DFT results

formula  system  functional  remark  infrared intensity per cell, sum of the two in-plane polarizations [km/mol]
OH-terminated α-cristobalite SiO2(101) with 4.9 single Si-OH groups per nm²  band of the rock of CH3 bonded to Si (the 3rd highest in wavenumber of 3 such; one mode per cell) at the reacting site before the step O-SiMe3* + InMe3 → O-InMe2* + SiMe4 (earlier: SiMe3(NMe2) binds at O-H and loses NMe2 as HNMe2), 1.6 nm² cell  GGA-PBEsol  not checked against measurements; less sure, as it couples to atoms that were held; rough, from few k-points  1.4